DFT results

r2SCAN-L predicts that orthorhombic Mo$_{2}$Co$_{3}$RhCu$_{2}$ [#21] (remark: doubtful: it includes the strain energy of another functional's geometry) has a mixing energy relative to MoRh$_{2}$Cu and MoCo$_{2}$Cu in the I4/mmm structure of 21.15 meV atom⁻¹. DFT-LDA gives tetragonal MoCoRhCu [#119] (remark: doubtful: it includes the strain energy of another functional's geometry) a mixing energy relative to MoRh$_{2}$Cu and MoCo$_{2}$Cu in the I4/mmm structure of 20.65 meV atom⁻¹.